Computed values

- diffusion of the Ta vacancy along the (10-11) twin boundary in WC-type TaN: PBEsol (remark: not checked against measurements) defect formation energy at the boundary minus that of the same defect in bulk TaN -1.03 eV